Simulation summary

Task: estimate the DD-PBE0 on HSE06 geometries result for a vacancy–nitrogen defect pair (VP–NP) in gallium phosphide (GaP) (charge 0, spin 1/2, about C1 symmetry, nucleus: P with 4 Ga at 2.34 to 2.44 Å, 2.44 Å from the atom with the most spin) (remark: this charge is never the stable one; the isotropic part lacks core polarization).
Answer: isotropic ³¹P hyperfine coupling a 153 MHz and axial ³¹P hyperfine coupling b (A∥ = a + 2b) 19.8 MHz

Q: What does r²SCAN give for Ni at the Cu(111)/Ti(0001) coincidence interface (substituting on the most compressed Cu site, one solute atom per 0.66 nm², matched at 4:3 surface cells, rotated by 30°, Ti strained by -0.6% and -0.6%) (remark: not checked against measurements; an idealized interface, with no sites tried inside the Ti)?
A: The segregation energy from a substitutional site in bulk Cu (negative if bound) is 0.01 eV.

Task: estimate the HSE06 result for an oxygen–iron defect pair (ON–FeGa) in gallium nitride (GaN) (charge +1, spin 5/2, about Cs symmetry, nucleus: Ga with 4 N at 1.94 to 1.96 Å, 3.18 Å from the atom with the most spin, mean of 2 alike) (remark: the isotropic part lacks core polarization).
Answer: principal ⁶⁹Ga hyperfine value (smallest in size) 4.93 MHz, principal ⁶⁹Ga hyperfine value (middle in size) 5.63 MHz and principal ⁶⁹Ga hyperfine value (largest in size) 8.80 MHz

Q: What does optB88-vdW on rev-vdW-DF2 geometries give for an ordered monolayer of the carboxylic acid C7H5F9O2 (R-COOH → RCOO* + H*, R = 1H,1H,2H,2H-perfluorohexyl, H* on a surface anion) on rutile TiO2, clean (110) surface (2.09 molecules per nm², 2 per cell) (remark: not checked against measurements; sensitive to the slab's thickness)?
A: The reaction energy per molecule (from the uncoated surface and the gas, negative if favourable) is -2.64 eV.

Task: estimate the r²SCAN result for an In atom (bonded to 5 O; 3.19 Å from the defect) at interstitial H (charge -1; as a hydroxyl; nearest metals Zn at 2.6 Å, Zn at 2.7 Å, Zn at 2.9 Å, Ga at 3.0 Å and In at 3.2 Å) in amorphous In-Ga-Zn oxide (In:Ga:Zn = 1:3:6) (remark: not checked against measurements; a learned potential made the glass; it may ionize in a larger cell; metals trap two of the electrons, and in HSE06 such forms are almost never as stable as charge +1; without the cell's charged background, about 0.2 eV higher per unit of positive charge; with the core hole its sign may differ).
Answer: initial-state In 1s binding-energy shift (relative to its element's mean in the defect-free film) -0.17 eV and initial-state In 1s binding-energy shift (relative to the same atom without the defect) 0.06 eV

Q: What does RPBE on r2SCAN geometries give for bismuth in place of an tantalum atom in amorphous Ta50N32O18 (mean over sites) (remark: not checked against measurements; a learned potential made the glass; some hops differ from the host atom's; only 2 sites gave a value; sites were chosen for an easy hop of the host's atom)?
A: The binding energy to a neighbouring Ta vacancy (positive if they attract) is 0.05 eV.

Q: What does RPBE//rev-vdW-DF2 give for the reaction cyclo[CCCHCHCCHCHCH]* → CHCHCCCHCHCCH* on Rh(100)?
A: The activation barrier from the adsorbed reactant is 0.95 eV.

Q: What does r²SCAN give for gallium-site antimony (SbGa) in monoclinic gallium oxide (on the Ga site with 6 O neighbours at a mean 2.00 Å, net spin 0 μB at charge +2 and 1 μB at charge +1) (remark: one charge is never the lowest (negative U); the host also self-traps holes; such energies were too low in their lab check)?
A: The vertical emission energy if radiative (hole capture at charge +1) is 1.64 eV.

Task: estimate the r²SCAN result for In on P's site near the interface of Al2O3 on In-terminated InP(001) (4.7 Å into the InP from interface 2, the lower cation-terminated (001) face of InP against Al2O3, at a site bonded to 4 In) (remark: one site in one model; shallow levels aren't counted; includes a wider rearrangement of the stack).
Answer: stable charge with the Fermi level at the VBM of InP 4 e and stable charge with the Fermi level at the CBM of InP -1 e

Q: What does DD-PBE0 give for H interstitial in an amorphous In-W mixed oxide (In:W = 14:1 by moles of metal) (remark: a learned potential made the glass; leaves out levels buried in the valence band)?
A: The standard deviation over sites of the filled Kohn-Sham level of H (charge -1) is 0.18 eV.

Q: What does transition-state theory on rev-vdW-DF2//r2SCAN+rVV10 give for the reaction H2O(g) + CH3* → OH* + CH4(g) (exchange with a surface group; the molecule's H atom bonds to the surface group's C atom, and the rest of the molecule stays on the surface) at a surface In atom on otherwise clean (11-20)-oriented InN surface (a neighbouring N bears H, 1.40 nm² cell) (remark: not checked against measurements)?
A: The log10 of the rate of crossing the barrier in s⁻¹ (from the gas at 1 Torr, per free site, 400 °C) is 1.9, the log10 of the rate of crossing the barrier in s⁻¹ (from the gas at 1 Torr, per free site, 550 °C) is 1.8, the log10 of the rate of crossing the barrier in s⁻¹ (from the gas at 1 Torr, per free site, 700 °C) is 1.8, the log10 of the rate constant of crossing the barrier in s⁻¹ (from the adsorbed state, 400 °C) is 4.1, the log10 of the rate constant of crossing the barrier in s⁻¹ (from the adsorbed state, 550 °C) is 5.6 and the log10 of the rate constant of crossing the barrier in s⁻¹ (from the adsorbed state, 700 °C) is 6.6.

Q: What does rev-vdW-DF2//r2SCAN+rVV10 give for the etch step (*O)3Si(OH) + HF(g) + NH3(g) → (*O)2SiF(OH) + *OH + NH3(g) (HF breaking the Si-O back bond, with NH3 as the proton's relay) on α-cristobalite SiO2(101) with 4.9 single silanols per nm² (1.63 nm² cell) (remark: r2SCAN+rVV10 missed its lab check on barriers; a barrierless path may exist; a higher saddle may lie on the way; the product is barely a minimum; the saddle covers only a later part of the step; the saddle covers only part of the step)?
A: The reverse barrier (from the adsorbed products) is 0.00 eV.

Task: estimate the ωB97M-V//ωB97X-D3(BJ) result for the pre-reaction complex of the gas-phase oxidative addition Mo(C6H6)(CO)2 + SiH2Cl2 → MoH(SiHCl2)(C6H6)(CO)2 (singlet) (remark: not checked against measurements).
Answer: enthalpy at 298 K relative to the separated reactants -73.4 kJ/mol

Task: estimate the RPBE ΔSCF on r2SCAN+rVV10 geometries result for a surface Co atom (bonded to H and 7 Si, and to B of the adsorbate; 0.4 Å below the adsorbate-free surface's top heavy atom) beside intact adsorbed BH3 on bare CoSi2(111), ending in a Si-Co-Si trilayer (coverage 0.91 per nm²) (remark: its lab check passed, but had no case like this).
Answer: core-level Co 2p3/2 binding-energy shift (relative to the substrate's own line) -0.08 eV

Task: estimate the r2SCAN+rVV10 result for t-phase Hf0.25Zr0.75O2 (space group P42/nmc) with 3.12 cation% Si (stress-free, one quasi-random Zr24Hf7SiO64 cell) (remark: not checked against measurements).
Answer: mean optical permittivity 4.98

Q: What does PBEsol give for lead as a solute on the (111) face of copper (Cu) (space group Fm-3m, No. 225) (unreconstructed, with the A step (close-packed, with a square microfacet), on the vicinal (557) surface with terraces 12.4 Å wide, one Pb per 7.6 Å of step, with Pb as an adatom on the terrace, in an fcc hollow) (remark: converged only to about 0.04 eV)?
A: The change in the work function from the clean surface's is -0.35 eV.

Task: estimate the LDA on PBEsol geometries result for randomly placed Nb atoms on Al sites in Al (space group Fm-3m) (12.0 per 100 lattice sites).
Answer: density of states at the Fermi level 0.46 states/(eV atom)

Q: What does r2SCAN with half a core hole give for an O atom (neighbours In at 2.05 Å (which has 6 O), In at 2.12 Å (6 O), In at 2.15 Å (6 O), In at 2.53 Å (6 O)) in amorphous In-Ga-Zn-O (In:Ga:Zn = 3:1:1) (defect-free, quenched sample 7, 1 eV broadening, energy scale calibrated to ZnO's measured peak) (remark: such values missed their lab check; a learned potential made the glass)?
A: The onset of the O K-edge absorption (where the cross-section reaches 0.25 Mb) is 531.70 eV, the centroid of the O K-edge absorption (over 528 to 548 eV) is 538.61 eV, the peak energy of the O K-edge absorption (1st of 2 peaks) is 533.7 eV and the peak energy of the O K-edge absorption (2nd of 2 peaks) is 540.1 eV.

Task: estimate the LDA + Kubo-Greenwood on PBEsol geometries result for amorphous solid Ru36Ta54N10 (melt-quenched, atoms at rest) (remark: the same calculation in r2SCAN missed its lab check on glasses; a learned potential made the glass).
Answer: residual resistivity 153 μΩ cm

Task: estimate the RPBE//rev-vdW-DF2 result for the reaction Co(acac)3* → Co(CH3C(O)CHC(CH2)O)(acac)2* + H* on Co/Si-terminated CoSi(100) precovered with 1.9 N(CH3)2 per nm² (1.56 nm² cell, acac: acetylacetonate) (remark: any barrier to entering the layer is left out).
Answer: energy of the transition state relative to the gas-phase reactant 3.18 eV

Q: What does RPBE//rev-vdW-DF2 give for (CH3)2NNH2* → N(CH3)2* + NH2* over Ir(111) precovered with acetylacetonate at 3.1 nm⁻² (1.61 nm² cell, acac: acetylacetonate) (remark: the layer has a lower arrangement that the search missed; the layer rearranges into a higher form than its reference, and a lower one may exist; the search may have missed a lower arrangement of the layer; any barrier to entering the layer is left out)?
A: The energy of the transition state relative to the gas-phase reactant is 2.39 eV.

Task: estimate the optB88-vdW//rev-vdW-DF2 result for the reaction SiHCl3* → SiCl3* + H* on Ni/Si-terminated NiSi(111) precovered with 8.6 CO per nm² (1.16 nm² cell) (remark: the same calculation in rev-vdW-DF2 missed its lab check on clean surfaces' barriers; the surface itself rearranges).
Answer: activation barrier from the adsorbed reactant 2.01 eV, energy of the transition state relative to the gas-phase reactant 1.46 eV and energy of the transition state less that on the clean surface, both relative to the gas 1.60 eV

Task: estimate the r²SCAN result for AlAs (space group F-43m) (in shear on (111) along [-1-12], other stresses relaxed) (remark: past the first instability in r2SCAN).
Answer: true shear stress (at 31.5% shear strain) 12.5 GPa and true shear stress (at 35% shear strain) 12.1 GPa

Q: What does DD-r2SCAN give for oxygen-site arsenic (AsO) in monoclinic zirconia (space group P21/c, No. 14) (on the O site with 4 Zr neighbours at a mean 2.21 Å, net spin 0 μB at charge +3 and 1 μB at charge +2, in a metastable form at charge +2) (remark: it has rearranged away from the named sites; one charge is never the lowest (negative U))?
A: The transition level above valence band (+3/+2) is 4.82 eV and the transition level below conduction band (+3/+2) is 1.19 eV.

Q: What does r2SCAN+rVV10 give for a heterobilayer of PtSSe atop PtS2 obtained from AbC CaB stacking by shifting the upper layer 5/12 of the cell's long diagonal, Se-Pt-S from the bottom (sites lettered from the bottom, anions in capitals, strained to a common lattice, AbC AbC is at 1/3) (remark: not checked against measurements)?
A: The energy relative to AbC AbC stacking is 14.08 meV per unit cell, the interlayer spacing between the facing atomic planes is 3.062 Å and the electrostatic potential step (vacuum above minus below) is -567.6 mV.

Task: estimate the HSE06-D3(BJ)//r2SCAN+rVV10 result for the etch step (*Si)2SnF2 → the surface without it + SnF2(g) (SnF2 leaving; once the site has reacted with 1 F2; Sn in place of the reacting Si atom) on fluorine-passivated Si(100)-2×1 surface with one fluorine atom on each dimer atom (1.18 nm² cell) (remark: r2SCAN+rVV10 missed its lab check on barriers; a higher saddle may lie on the way; the product is barely a minimum; the saddle covers only a later part of the step; the saddle covers only part of the step; the saddle may be that of another motion).
Answer: reverse barrier (from the adsorbed products) 0.04 eV

Q: What does ωB97M-V/SMD//B3LYP-D4 give for the aqueous cleavage of the Si-N bond of Si(NH2)(OH)2-NHSiH3 (a cluster model of silicon nitride) by water (helped by H3PO4) (3 further explicit waters, etchant at 1 mol/L, associative path) (remark: this method missed its lab check; another of the molecules may react from a side branch more easily; ωB97M-V's Si-N barriers are far below those from measured etch rates)?
A: The Gibbs energy barrier at 25 °C (largest rise from the reactants or any minimum reached first) is 29.2 kJ/mol and the log10 of the Eyring rate per bond in s⁻¹ (25 °C, 1 mol/L of etchant) is 7.7.

Task: estimate the ωB97M-V//ωB97X-D3(BJ) result for dissociative electron attachment to gas-phase ScCl2(NiPr2) yielding rearranged ScCl(NiPr2)⁻ and Cl (remark: not checked against measurements).
Answer: thermochemical threshold energy at 0 K 4.58 eV

Task: estimate the r²SCAN result for Be diffusion along the Rh(111)/O-terminated α-quartz SiO2(0001) coincidence interface (matched at 13:4 surface cells, rotated by 13.9°, SiO2 strained by -1.5% and -1.5%) (remark: this method missed its lab check; an idealized interface).
Answer: energy of the substitutional Be above the most stable state of Be there 1.37 eV and energy of the Be interstitial or interstitialcy above the most stable state of Be there 0.00 eV

Task: estimate the r2SCAN-D4//ωB97X-D3(BJ) result for the gas-phase ligand exchange MoHCp(CO)3 + Zn(C2H5)2 → Mo(C2H5)Cp(CO)3 + ZnH(C2H5) (remark: not checked against measurements; a lower saddle may exist).
Answer: activation enthalpy at 298 K (from separated reactants, singlet path) 162.0 kJ/mol

Q: What does r2SCAN+rVV10 give for free-standing monolayer h-BN with a 21.8° tilt boundary of pentagons and heptagons, with B-B bonds (in a periodic sheet of 96 atoms)?
A: The net spin moment is 0.00 μB, the radius of the widest straight channel through the sheet (to the nuclei) is 1.59 Å and the out-of-plane buckling is 2.22 Å.

Q: What does rev-vdW-DF2 give for a HfSe2 monolayer on a polar CuInP2Se6 monolayer (√3×√3 on 1×1 cells, rotated by 30°, the polar layer strained to fit, the polar layer's dipole towards HfSe2, which lies on its side with the Cu) (remark: not checked against measurements; sensitive to the choice of valence shells)?
A: The interlayer binding energy is 19.44 meV/Å² and the interlayer spacing between the facing atomic planes is 3.120 Å.